Calculated properties

[HSE06@PBE] HgZn4S3Se2 (Cm), ε_biax = +2% in the (0001) plane, all other strains zero: theoretical min. direct gap = 1.092 eV